1. Sn$_2$CuAgNi$_4$ [Pm, no. 6], applied [001]–[010] shear of +3%: DFT-PBEsol mean NN distance 2.567 Å, smallest first-neighbour distance of tin 2.576 Å, longest Sn–neighbour distance in the first coordination sphere 2.806 Å
2. Ni$_2$Co$_4$FeMn [P3m1, no. 156], ε$_{biax}$ = +2% in the (0001) plane, all other strains zero: DFT-PBEsol mean NN distance 2.436 Å, smallest first-neighbour distance of manganese 2.389 Å, longest Mn–neighbour distance in the first coordination sphere 2.502 Å
3. In3GaN4 [P3m1], +3.6% biaxial strain in the (10-10) plane, other dimensions held: DFT-PBE mean NN distance 2.138 Å, smallest first-neighbour distance of nitrogen 2.003 Å, longest N–neighbour distance in the first coordination sphere 2.273 Å
4. AlBP$_2$ [P$\bar{3}$m1, no. 164], cell parameters taken from AlBAs$_2$: PBE+D3(BJ) mean NN distance 2.147 Å, mean distance between the phosphorus site and the 3 closest atoms 2.170 Å
5. AlInSc$_2$N$_4$ [C2/m, no. 12], applied [010]–[100] shear of +2.25%: DFT-PBE mean NN distance 2.161 Å, smallest first-neighbour distance of nitrogen 2.127 Å, longest N–neighbour distance in the first coordination sphere 2.328 Å
6. GaIn$_3$Se$_3$S, nanosheet, +1.5% in-plane biaxial strain: DFT-r2SCAN mean NN distance 2.559 Å, separation of the outermost nuclei along the surface normal 5.282 Å, smallest first-neighbour distance of indium 2.590 Å, longest In–neighbour distance in the first coordination sphere 2.779 Å
7. Sn$_4$NbSc [F222, no. 22], ε$_{biax}$ = +3% in the (010) plane, all other strains zero: DFT-PBEsol mean NN distance 2.986 Å, smallest first-neighbour distance of scandium 2.982 Å, longest Sc–neighbour distance in the first coordination sphere 3.264 Å
8. WMoNb$_2$S$_8$, nanosheet, -0.5% in-plane biaxial strain: DFT-PBE mean NN distance 2.436 Å, separation of the outermost nuclei along the surface normal 3.173 Å, smallest first-neighbour distance of tungsten 2.422 Å, longest W–neighbour distance in the first coordination sphere 2.425 Å
9. HfSSe [R3m, no. 160], cell parameters taken from MoSSe: PBE+D3(BJ) mean NN distance 2.517 Å, mean distance between the hafnium site and the 6 closest atoms 2.547 Å
10. NiPdPtFe [Pmmm, no. 47], uniaxial ε_[001] = +2%, ε$_⊥$ = 0: DFT-PBE mean NN distance 2.663 Å, smallest first-neighbour distance of palladium 2.663 Å, longest Pd–neighbour distance in the first coordination sphere 2.754 Å
11. WSSe, nanosheet, +0.8% in-plane biaxial strain: DFT-PBEsol mean NN distance 2.449 Å, separation of the outermost nuclei along the surface normal 3.224 Å, smallest first-neighbour distance of sulfur 2.410 Å, longest S–neighbour distance in the first coordination sphere 2.410 Å
12. La2CoO4 [I4/mmm], on the lattice of Nd2CoO4: DFT-PBE mean NN distance 2.106 Å, mean distance between the lanthanum site and the 9 closest atoms 2.598 Å
13. InVSe4 [P2/m], +1.5% shear strain between [001] and [010]: PBE+D3(BJ) mean NN distance 2.525 Å, smallest first-neighbour distance of vanadium 2.480 Å, longest V–neighbour distance in the first coordination sphere 2.500 Å
14. Ge$_2$Sc$_2$Te$_5$ [P$\bar{3}$m1, no. 164], uniaxial ε_[1$\bar{1}$00] = +3%, ε$_⊥$ = 0: rVV10 mean NN distance 2.970 Å, smallest first-neighbour distance of germanium 3.027 Å, longest Ge–neighbour distance in the first coordination sphere 3.081 Å
15. Ni$_7$Co$_2$Mn$_3$ [P2/m, no. 10], ε$_{biax}$ = +1.6% in the (001) plane, all other strains zero: DFT-PBEsol mean NN distance 2.469 Å, smallest first-neighbour distance of manganese 2.463 Å, longest Mn–neighbour distance in the first coordination sphere 2.529 Å
16. NaLaRu2O6 [P4/mmm], on the lattice of NaLaSn2O6: DFT-PBEsol mean NN distance 2.173 Å, mean distance between the ruthenium site and the 6 closest atoms 2.035 Å